Calculated properties

a single Zr adatom at a B step (with a triangular microfacet) of Rh(111) by transition-state theory on r2SCAN+rVV10 with PBEsol's prefactor (remark: this method missed its lab check on barriers; the slab's magnetism may be an artefact) → single-path rate of terrace migration by hopping at 25 °C 1.7e+07 s⁻¹, single-path rate of terrace migration by hopping at 100 °C 1.8e+08 s⁻¹, single-path rate of terrace migration by hopping at 250 °C 2.6e+09 s⁻¹, single-path rate of terrace migration by hopping at 400 °C 1.2e+10 s⁻¹